At the PBEsol + non-self-consistent spin-orbit coupling on rescaled r²SCAN geometries level, cubic RhSi in P2₁3 (remark: not checked against measurements) shows a bulk ballistic conductance per unit area along [101̄] at 300 K of 0.0990 ×10¹⁵ S/m².